DFT results

compound & symmetry & theory & formation energy [eV per atom] & experiment \\
\hline
ScWN₃ & R3̄ & r2SCAN & -1.1 & - \\
orthorhombic GeS & Pnma & rev-vdW-DF2 & -0.3 & formation enthalpy = -69 kJ/mol (orthorhombic) \\
YSbO₄ & I4₁/a & r2SCAN & -2.6 & - \\
ω-hafnium metal & - & r2SCAN & 0.0 & - \\
caesium hexafluoroplatinate(IV) & P3̄m1 & PBE0 & -2.3 & - \\
hafnium diarsenide & Pnma & r2SCAN & -0.8 & - \\
Sr₆Ni₄Ga₂O₁₇ & P1̄ & r2SCAN+U & -2.1 & - \\
K4SnSe4 & Pnma & r2SCAN+rVV10 & -1.2 & - \\
V3CrB4 & Amm2 & r2SCAN & -0.8 & - \\
SrHg₂F₆ & Immm & r2SCAN & -2.5 & - \\
EuAgBi & P6₃/mmc & r2SCAN+rVV10 & -0.7 & - \\
Ca₂PCl & R3̄m & r2SCAN+rVV10 & -2.0 & - \\
Zr2SnC MAX phase & P63/mmc & r2SCAN & -0.9 & - \\
Tl₂InGaF₆ & Fm3̄m & r2SCAN+rVV10 & -2.3 & - \\
gamma-magnesium dihydride & Pbcn & r2SCAN & -0.3 & MgH2 (rutile type, P42/mnm): formation enthalpy = -0.257 eV/atom (298 K) \\
Pb4Bi3Te9 & R-3m & r2SCAN & -0.3 & - \\